First-principles data

## InGaZnO4 in the amorphous phase, O atom (bonded to 1 In, 1 Ga and 1 Zn; 3.22 Å from the defect) at an O vacancy holding one H (charge -1; as H on metal; the missing O was bonded to 3 In; nearest metals In at 1.9 Å, In at 2.0 Å, In at 2.2 Å, Zn at 3.0 Å and In at 3.1 Å)
DFT (r2SCAN) results
remark: not checked against measurements; a learned potential made the glass; it may ionize in a larger cell; metals trap two of the electrons, and in HSE06 such forms are almost never as stable as charge +1; without the cell's charged background, about 0.2 eV higher per unit of positive charge; with the core hole its sign may differ
O 1s BE shift (initial state only) vs. mean O BE of the defect-free film: -0.02 eV
O 1s BE shift (initial state only, same atom, defective minus pristine): -0.02 eV

## tetragonal ZrO2 in P42/nmc with La at 3.12% and Ga at 3.12% of the cation sites and O vacancies at 1.56% of the O sites for charge neutrality, stress-free, one quasi-random Zr30LaGaO63 cell
DFT (PBEsol) results
remark: not checked against measurements
short lattice constant of the pseudocubic cell: 5.087 Å
pseudocubic lattice parameter bpc, with apc ≤ bpc ≤ cpc: 5.090 Å
longest pseudocubic lattice parameter: 5.174 Å

## amorphous SiO2 with 4.1 OH groups/nm², C atom (in C4H12NSi; bonded to 3 H and N; one of 2 alike) of the adsorbed product of the step O-H* + SiMe2(NMe2)2 → O-SiMe2(NMe2)* + HNMe2, coverage 0.69 per nm²
PBEsol ΔSCF on r²SCAN+rVV10 geometries results
remark: not checked against measurements; one small patch, and a learned potential made the glass; the surface is metastable, as it has a lower form; the product may have lower forms
C 1s CLS (ref.: C bonded to 3 H and 1 N in BDMADMS gas): 0.19 eV

## antipolar Pbca HfO2 (100) slab in vacuum (2 cation layers), indexed on a 10.0 × 5.2 × 5.0 Å cell, bare
r²SCAN+rVV10 results
remark: not checked against measurements
bond length averaged over cation layer 1 as counted from each of the two surfaces: 2.063 Å

## SiH2Cl2 + CH3OH → SiHCl2OCH3 + H2 (gas-phase protonolysis)
ωB97X-D3(BJ) results
activation entropy ΔS‡ at 298 K and 1 bar for the singlet pathway from isolated reactants: -159.0 J/(mol K)
vibrational zero-point component of Δ‡H on the singlet PES referenced to the separated reactants: -5.0 kJ mol⁻¹

## Langmuir-Hinshelwood step O* + C5H5* → OH* + cyclo[CCHCHCHCH]* on the (0001) facet of Ru
harmonic transition-state theory on r²SCAN+rVV10//rev-vdW-DF2 results
remark: the same calculation in rev-vdW-DF2 missed its lab check on barriers
200 °C forward rate constant per site at unit coverages, log10(k/s⁻¹): -5.4
300 °C forward rate constant per site at unit coverages, log10(k/s⁻¹): -2.2
400 °C forward rate constant per site at unit coverages, log10(k/s⁻¹): 0.1
lg(k_rev/s⁻¹) at 300 °C, site-normalised, unit coverages: 6.9

## amorphous Al2O3 with 7.2 OH/nm², reaction C3H9OSi* + H* → C3H10OSi at a full inhibitor layer of hexamethyldisilazane (bound by SiMe3(NHSiMe3) + H* → SiC3H9* + SiC3H11N; 2.7 per nm²), 1.11 nm² cell
r²SCAN+rVV10 results
remark: one patch of a glass that a learned potential made; the slab has a lower form
H–O separation at the saddle point for the bond that forms: 1.15 Å
O–H separation at the saddle point for the bond that breaks: 1.28 Å
O–Al separation at the saddle point for the bond that breaks: 1.91 Å
lower bound on the imaginary frequency of the transition state: 826 cm-1
ZPE contribution to the barrier height: -0.12 eV

## Ru-Al compound Ru2Al3 (I4/mmm, no. 139), single Al self-diffusion hop by the vacancy mechanism, 2.7 Å jump with fractional vector -0.5, -0.5, -0.11, from the 4e Al site to an equivalent one
RPBE results
remark: not checked against measurements
forward hop barrier: 0.78 eV

## a-In–Ga–Zn–O with cation ratio In:Ga:Zn = 3:1:1, In atom (bonded to 6 O; 3.52 Å from the defect) at interstitial H (charge -1; as a hydroxyl; nearest metals In at 2.5 Å, Zn at 2.7 Å, In at 2.7 Å, In at 2.8 Å and Zn at 3.1 Å)
DFT (r2SCAN) results
remark: such values missed their lab check, which had only other elements; a learned potential made the glass; it may ionize in a larger cell; metals trap two of the electrons, and in HSE06 such forms are almost never as stable as charge +1
¹¹⁵In quadrupole coupling C_Q (eQV_zz/h): 167 MHz
quadrupole asymmetry parameter η: 0.74

## diamond cubic Si (Fd-3m), Sn on Si's site next to a vacancy of Si, net spin 2 μB at charge 0 and 1 μB at charge -1
DD-r²SCAN results
remark: it has rearranged away from the named sites; the spin is unsure; such values missed their lab check
vertical transition energy for radiative electron capture, initial charge state 0: 0.42 eV
vertical photoionisation energy for electron release from charge state -1: 0.51 eV
Eem^vert (h⁺ capture, initial q = -1): 0.64 eV
vertical hole photoionization energy of the defect in charge state 0: 0.73 eV

## one W atom on free-standing monolayer 1H-WS2 with a vacancy of one W and three of its S neighbours (cut from the upper face), where it lands from above
r²SCAN+rVV10 results
Bader partial charge of tungsten: 1.11 e
Hirshfeld moment on W: 0.20 Bohr magnetons
net spin magnetization: 2 Bohr magnetons
shortest W-S distance: 2.36 Å
closest W-W contact: 2.75 Å

## SiH2I2* → SiHI2* + H* on the Si-terminated (10-11) surface of hexagonal MoSi2
harmonic transition-state theory on optB88-vdW//rev-vdW-DF2 results
remark: the same calculation in rev-vdW-DF2 missed its lab check on barriers; the saddle is mainly another motion than the bond's breaking; further bonds break past the saddle
log10 of the forward rate constant in s⁻¹ at 200 °C: 10.1
log10 of the forward rate constant in s⁻¹ at 300 °C: 10.4
log10 of the forward rate constant in s⁻¹ at 400 °C: 10.7
log10 of the reaction probability per gas-surface collision at 300 °C: -0.5

## the gas-phase reaction Ti(CH3)2Cp2 → Ti(CH2)Cp2 + CH4
ωB97M(2)//PBE0-D3(BJ) results
remark: the same calculation in ωB97M-V missed its lab check on main-group barriers
single-step activation enthalpy at 298 K: 114.3 kJ mol⁻¹

## beta-Si3N4, hydrogen interstitial defect paired with magnesium replacing silicon, charge 0, spin 1/2, about Cs symmetry, nucleus: Mg with 4 N at 1.92 to 2.07 Å and 1 H at 2.12 Å, part of the defect, 1.94 Å from the atom with the most spin
DD-PBE0 on HSE06 geometries results
remark: the isotropic part lacks core polarization
isotropic hyperfine constant a(²⁵Mg): 3.53 MHz
dipolar hyperfine constant b(²⁵Mg) with A∥ = a + 2b: -0.16 MHz

## ligand redistribution RuF5(g) + BH3(g) → RuHF4(g) + BH2F(g)
collision theory for hard spheres 5 Å across results
remark: not checked against measurements; no saddle was found, and the real rate may be far lower
log10 k∞ at 100 °C (upper limit, k∞ in cm³ molecule⁻¹ s⁻¹): -9.2
log10 k∞ at 200 °C (upper limit, k∞ in cm³ molecule⁻¹ s⁻¹): -9.2
log10 k∞ at 300 °C (upper limit, k∞ in cm³ molecule⁻¹ s⁻¹): -9.1
log10 k∞ at 400 °C (upper limit, k∞ in cm³ molecule⁻¹ s⁻¹): -9.1

## CHCHCHCHCH(a) → CHCHCH(a) + C2H2(a) at the Si-terminated CoSi2(111) surface
rev-vdW-DF2 results
remark: not checked against measurements
ΔE_rxn (species adsorbed separately): -0.11 eV

## elementary step *NH → *H + *N on the Al/Ni-terminated (110) surface of NiAl
r²SCAN+rVV10//rev-vdW-DF2 results
remark: the same calculation in rev-vdW-DF2 missed its lab check
intrinsic activation energy of the surface step, from the adsorbed reactant: 1.78 eV

## reaction Ru(EtCp)2(g) + 1/2 Si2H6(g) → RuSi(s) + 2 cyclo[C(CHCH3)CHCHCHCH](g) + 5/2 H2(g)
ωB97M(2) with measured sublimation enthalpies and rev-vdW-DF2's formation energy of the solid results
remark: the same calculation in ωB97M-V missed its lab check
298 K reaction enthalpy: 1.77 eV

## neutral H atom interacting with a neutral Lu atom in vacuum, lowest electronic state found, positive if the Lu end is positive
scalar-relativistic r²SCAN results
μ(R = 1.3 Å): 0.70 D
μ(R = 1.4 Å): 0.74 D
μ(R = 1.5 Å): 0.83 D

## vapor-phase elimination of atomic F from SiF2Cl to give SiFCl
r²SCAN-D4//ωB97X-D3(BJ) results
remark: not checked against measurements
BDE at 0 K: 4.86 eV

## Mo(110)-(2×1)-O (θ = 1/2, 3-fold hollow sites), O atom (bonded to C and Al, and to 2 Mo of the surface) of intact adsorbed AlMe2(OiPr), coverage 0.89 per nm²
r²SCAN ΔSCF on r²SCAN+rVV10 geometries results
remark: not checked against measurements; at best metastable, as a reacted form is lower
core-level O 1s binding-energy shift (relative to O bonded to C and Al in gaseous AlMe2(OiPr), after adding the adsorbate-free surface's work function): 0.00 eV
initial-state part of the O 1s shift (relative to O bonded to C and Al in gaseous AlMe2(OiPr), after adding the adsorbate-free surface's work function): 2.76 eV
final-state (screening) part of the O 1s shift (relative to O bonded to C and Al in gaseous AlMe2(OiPr), after adding the adsorbate-free surface's work function): -2.76 eV

## clean Cu(111), Si atom (in H2ISi; bonded to 2 H and I, and to 3 Cu of the surface) of reacted SiH2I2 (split into H2ISi (on Cu) and I (on Cu)), coverage 1.14 per nm²
r²SCAN on r²SCAN+rVV10 geometries results
remark: other products may be lower
ground-state q_Bader(Si): 1.51 e
Si Bader charge (core-hole state, incl. hole charge): 0.55 e
increase in the adsorbate's Bader electron population with the core hole (an overestimate of the charge transfer): 1.23

## the gas-phase reaction AlH2F → AlH2 + F
a collision-limit estimate on ωB97M(2)//PBE0-D3(BJ) results
remark: not checked against measurements
common logarithm of an upper bound on the high-pressure-limit rate constant in s⁻¹ at 200 °C: -55.8
common logarithm of an upper bound on the high-pressure-limit rate constant in s⁻¹ at 300 °C: -43.1
common logarithm of an upper bound on the high-pressure-limit rate constant in s⁻¹ at 400 °C: -34.2

## clean p(2×2)-reconstructed Si0.5Ge0.5(100) surface with asymmetric dimers, BCl3 adsorbed, 1.22 nm² cell
transition-state theory on r²SCAN+rVV10 results
remark: not checked against measurements; one random arrangement of the alloy
Arrhenius desorption activation energy of the intact molecule at 250 °C: 0.32 eV
log10 of the prefactor of molecular desorption in s⁻¹ at 250 °C: 15.4
log10 of the molecular desorption rate constant in s⁻¹ at 150 °C: 11.5
log10 of the molecular desorption rate constant in s⁻¹ at 250 °C: 12.3
log10 of the molecular desorption rate constant in s⁻¹ at 350 °C: 12.8
log10 of the molecular desorption rate constant in s⁻¹ at 450 °C: 13.1